Si, substitutional Mo (MoSi), charge 0, spin 1, about Td symmetry, nucleus: Mo with 4 Si at 2.44 to 2.45 Å, part of the defect and with the most spin
functional: hybrid DFT (HSE06)
net spin on the atom (in its Voronoi cell): 1.849 electrons
net s spin on the atom (in its PAW sphere): 0.012 electrons
net p spin on the atom (in its PAW sphere): -0.010 electrons
net d spin on the atom (in its PAW sphere): 1.387 electrons

4H-SiC (P63mc), F on C's site next to N on C's site, 4H polytype, charge -1, spin 1/2, on the hexagonal site of C and the quasi-cubic site of C, about C1 symmetry, nucleus: F with 2 Si at 1.63 to 2.01 Å, part of the defect, 2.01 Å from the atom with the most spin
functional: PBEsol on HSE06 geometries
net spin on the atom (in its Voronoi cell): 0.030 electrons

monoclinic HfO2 (P21/c), interstitial Li, charge 0, spin 1/2, about C1 symmetry, nucleus: Hf with 7 O at 2.05 to 2.23 Å, 3.3 Å from the atom with the most spin
functional: PBEsol on HSE06 geometries
remark: this charge is never the stable one
net spin on the atom (in its Voronoi cell): 0.038 electrons

alpha-quartz SiO₂, complex of a Si monovacancy and F replacing O (VSi–FO), charge 0, spin 1/2, about C1 symmetry, nucleus: Si with 4 O at 1.61 to 1.65 Å, 1.65 Å from the atom with the most spin
functional: r2SCAN on HSE06 geometries
net spin on the atom (in its Voronoi cell): -0.005 electrons